We ran r²SCAN+rVV10 on the (10-11) surface of HgI2 (P-3m1) and found that its surface formation energy is 0.21 J/m2.
We ran r2SCAN meta-GGA on the (001) face of Cd3InCr8AsS15 (Pm, #6) (remark: may be polar) and found that its surface formation energy is 0.82 J/m2.
When the (10-11) surface of Na2HgSn (P63/mmc) is calculated with r²SCAN+rVV10, the surface formation energy is 0.55 J/m2.
We ran r²SCAN+rVV10 on the (10-1) face of Na4MgWO6 (C2, #5) and found that its surface formation energy is 0.97 J/m2.
When the (010) face of Ag2TaSbO6 (Imma, #74) is calculated with r2SCAN meta-GGA, the surface formation energy is 1.13 J/m2.
We ran r2SCAN meta-GGA on the (100) face of FeSi-type chromium monosilicide (another cut) and found that its surface formation energy is 1.93 J/m2.
We ran r²SCAN+rVV10 on the (11-24) face of epsilon-gallium(II) selenide and found that its surface formation energy is 0.79 J/m2.
When the (112) face of TiFe4ZnSi2 (P4/mmm, #123) is calculated with r2SCAN meta-GGA, the surface formation energy is 1.95 J/m2.
When the (10-10) face of Ca4RuO6 (R-3c, #167) is calculated with r2SCAN meta-GGA, the surface formation energy is 1.24 J/m2.
When the (114) face of Co2SnBr6 (I4mm, #107) is calculated with r²SCAN+rVV10 (remark: perhaps lowered by a distortion), the surface formation energy is 0.30 J/m2.
When the (100) face of Ge2MoO7 (C2, #5) is calculated with r2SCAN meta-GGA, the surface formation energy is 0.43 J/m2.
We ran r2SCAN meta-GGA on the (001) face of LuTaOs4Sn2 (P4/mmm, #123) and found that its surface formation energy is 2.27 J/m2.
When the (114) face of FeCo3 (Immm, #71) is calculated with r2SCAN meta-GGA, the surface formation energy is 2.53 J/m2.
We ran r2SCAN meta-GGA on the (211) surface of NaSbF6 (Ia-3) and found that its surface formation energy is 0.20 J/m2.
When the (101) face of bismuth(III) phosphate (I4_1/a, #88) is calculated with r2SCAN meta-GGA, the surface formation energy is 0.58 J/m2.
When the (001) face of Ba3LaMo3O12 (P-1, #2) is calculated with r²SCAN+U, the surface formation energy is 0.49 J/m2.
We ran r2SCAN meta-GGA on the (11-20) face of Mg3Mn2Ge2Te7 (P3m1, #156) and found that its surface formation energy is 0.34 J/m2.
When the (101) face of K2PrCl5 (Pnma, #62) is calculated with r²SCAN+rVV10, the surface formation energy is 0.31 J/m2.
We ran r2SCAN meta-GGA on the (10-11) face of Hf3TaFe8 (P3m1, #156) and found that its surface formation energy is 2.72 J/m2.
When the (210) surface of ScZnIn (F-43m) is calculated with r2SCAN meta-GGA, the surface formation energy is 1.26 J/m2.
When the (11-2) face of ZnHf2O5 (Cc, #9) is calculated with r2SCAN meta-GGA, the surface formation energy is 1.14 J/m2.
We ran r2SCAN meta-GGA on the (13-41) face of Ga3VO7 (R3m, #160) and found that its surface formation energy is 1.04 J/m2.
We ran r2SCAN meta-GGA on the (20-23) face of HfNbMn3Al (P6_3mc, #186) and found that its surface formation energy is 2.35 J/m2.
We ran r²SCAN+rVV10 on the (110) surface of CaPbMgSnTe4 (Pmmm) and found that its surface formation energy is 0.46 J/m2.
We ran r2SCAN meta-GGA on the (0001) face of Pt2Al3Si (R3m, #160) and found that its surface formation energy is 1.18 J/m2.
When the (100) face of MgAl2Se4 (Pnma, #62) is calculated with r²SCAN+rVV10, the surface formation energy is 0.55 J/m2.
We ran r2SCAN meta-GGA on the (110) face of magnesium orthosilicate (I4/mmm, #139) (remark: perhaps lowered by a distortion) and found that its surface formation energy is 0.44 J/m2.
We ran DFT (PBEsol) on the (113) face of KSrRhNbO6 (Fddd, #70) and found that its surface formation energy is 1.11 J/m2.
We ran r2SCAN meta-GGA on the (01-12) surface of CuVO2 (R-3m) and found that its surface formation energy is 0.99 J/m2.
When the (130) face of Ca3Bi2O (Cmcm, #63) is calculated with r²SCAN+rVV10, the surface formation energy is 0.70 J/m2.
We ran r2SCAN meta-GGA on the (210) face of NbV5Au2 (P-4m2, #115) and found that its surface formation energy is 2.34 J/m2.
When the (311) face of Ti12Mn12N5 (F-43m, #216) is calculated with r2SCAN meta-GGA, the surface formation energy is 2.19 J/m2.